Task: estimate the GGA-PBEsol result for Zr4MnRh3 in P4/mmm, tetragonal.
Answer: formation energy -0.61 eV per atom

Q: What does SOGGA give for Mg2CdZnO4 in P3m1 (remark: doubtful: it includes the strain energy of another functional's geometry)?
A: The formation energy is -1.87 eV per atom.

Q: What does mBEEF give for Mn2Se3 in R-3, rhombohedral (remark: doubtful: it includes the strain energy of another functional's geometry)?
A: The formation energy is -0.48 eV per atom.

Task: estimate the r²SCAN result for TaAgS2 in P63/mmc, hexagonal.
Answer: formation energy -0.91 eV per atom